- CsCuF6 in R-3: the Bethe-Salpeter equation (on r2SCAN's bands) lowest singlet exciton binding energy from the Bethe–Salpeter equation 3.064 eV, energy separation from S$_1$ to the first bright excitonic state 1340 meV, total oscillator strength per unit volume of the lowest-energy bright exciton 0.17 per nm³, singlet–triplet energy gap ΔE$_{ST}$ 494.8 meV
- demicheleite-(Br) (BiSBr): the Bethe-Salpeter equation (on r2SCAN's bands) lowest singlet exciton binding energy from the Bethe–Salpeter equation 0.176 eV, energy separation from S$_1$ to the first bright excitonic state 60 meV, energy of the first non-dark singlet exciton relative to the lowest singlet 47 meV, total oscillator strength per unit volume of the lowest-energy bright exciton 0.24 per nm³, oscillator strength f of the lowest-energy bright exciton, maximized over light polarization 0.7 per nm³, singlet–triplet energy gap ΔE$_{ST}$ 64.3 meV
- KAgSc$_2$O$_4$ in #164: the Bethe-Salpeter equation (on r2SCAN's bands) lowest singlet exciton binding energy from the Bethe–Salpeter equation 0.553 eV, energy separation from S$_1$ to the first bright excitonic state 0.000 meV, total oscillator strength per unit volume of the lowest-energy bright exciton 6.60 per nm³, singlet–triplet energy gap ΔE$_{ST}$ 83.2 meV
- Na$_2$ZrBr$_6$ in #162: the Bethe-Salpeter equation (on r2SCAN's bands) lowest singlet exciton binding energy from the Bethe–Salpeter equation 1.489 eV, energy separation from S$_1$ to the first bright excitonic state 380 meV, total oscillator strength per unit volume of the lowest-energy bright exciton 0.18 per nm³, oscillator strength f of the lowest-energy bright exciton, maximized over light polarization 0.5 per nm³, singlet–triplet energy gap ΔE$_{ST}$ 141.7 meV
- CuGaCl$_4$ in #112: the Bethe-Salpeter equation (on r2SCAN's bands) lowest singlet exciton binding energy from the Bethe–Salpeter equation 0.755 eV, energy separation from S$_1$ to the first bright excitonic state 0.000 meV, total oscillator strength per unit volume of the lowest-energy bright exciton 0.31 per nm³, oscillator strength f of the lowest-energy bright exciton, maximized over light polarization 0.9 per nm³, singlet–triplet energy gap ΔE$_{ST}$ 101.6 meV